DFT results

crystal	system	theory	remark	adsorption energy of the reacted state relative to the gas-phase molecule (negative if exothermic) [eV]
atomic N adsorbed on GaN(10-10), with one F on each top Ga and one H on each top N	coverage 1.01 per nm², reacted: NH (with H from the surface, on Ga and N)	HSE06-D3//r2SCAN+rVV10	not checked against measurements; other products may be lower	-1.94
iPrOH adsorbed on bare β-Si3N4(0001)	coverage 0.67 per nm², reacted: split into C3H7O (on Si) and H (on N), 1 O-H bond opened	r2SCAN+rVV10	not checked against measurements; the surface is metastable, as it has a lower form; other products may be lower	-4.01
SiH2(NEt2)2 adsorbed on Ge(100)-(2×1), with one OH and one H on each dimer, and every OH on the same side of the row	coverage 0.39 per nm², reacted: split into SiC8H22N2O (with OH from the surface, unbound) and H (on Ge), 1 Si-H bond opened	ωB97M-V//r2SCAN+rVV10	not checked against measurements; other products may be lower	-2.00
AlEt3 adsorbed on fluorinated bixbyite In2O3(111), with 3.4 bridging F per nm²	coverage 0.56 per nm², reacted: its Al on 1 F and 1 O, rearranged, and in the adsorbate 1 Al-C bond opened and 1 C-C bond formed, and in the surface 1 In-F bond opened	r2SCAN+rVV10	not checked against measurements; electrons probably enter the slab's conduction band, so it's sensitive to the cell and method; counts from the monomer, though the vapour can be largely dimers; other products may be lower	-3.55
WF$_6$ on wurtzite ZnO(0001) fluorinated with 5.6 nm⁻² bridging F	coverage 0.92 per nm², reacted: split into WF5 (on O and Zn) and F (on Zn), 1 W-F bond opened	RPBE-D3//r2SCAN+rVV10	not checked against measurements; the slab has an unscreened polarization field; other products may be lower	-1.31
Si$_2$H$_6$ on clean monoclinic HfO$_2$(001)	coverage 0.95 per nm², reacted: split into Si2H5 (on Hf and O) and H (on Hf), 1 Si-H bond opened	ωB97M-V//r2SCAN+rVV10	not checked against measurements; the surface is metastable, as it has a lower form; other products may be lower	-2.21